Computed values

Na2TaNbO6 (R3), +1.5% axial strain along [0001] at fixed cross-section by LDA -> theoretical bandgap energy 2.70 eV
MgCd2Zn2S5 (R3m), pressurized to 4 GPa by HSE06+D3(BJ)-ATM -> theoretical bandgap energy 2.77 eV
Ti2Sn2SSe7, two-dimensional (2D) nanosheet by r²SCAN -> theoretical bandgap energy 0.00 eV
TiTaGe2Si2 (F222) by r²SCAN+rVV10 -> theoretical bandgap energy 0.00 eV